Crystal  System  Theory  Remark  IR intensity per cell from the dynamic dipole normal to the surface [km/mol]
hydroxylated α-cristobalite SiO2(101) (single silanols, 4.9 OH/nm²)  band of the Hf-N stretch of N bonded to two C and Hf (mixed with the skeletal bend at N bonded to two C and Hf; rock of CH3 bonded to N; 2 modes per cell) at the reacting site after the step Ge-O-H* + Hf(NMe2)4 → Ge-O-Hf(NMe2)3* + HNMe2 (earlier: GeCl4 binds at O-H and loses Cl as HCl, then H2O replaces the grafted group's Cl with OH, releasing HCl (three times)), 1.6 nm² supercell  r²SCAN+rVV10  not checked against measurements; the product may have lower forms  10